| Formula | Case | Functional | Remark | Result |
|---|---|---|---|---|
| rutile tin dioxide | arsenic replacing oxygen | r2SCAN with HSE06 band edges | a further charge may be stable; this method missed its lab check | highest stable charge 5 e |
| rutile TiO2 with 1 Al for Ti and 1 Ta for Ti in 8 formula units | lowest arrangement found, stress-free, space group Cm | HSE06 on r2SCAN+rVV10 geometries | not checked against measurements | computed band gap 3.6 eV |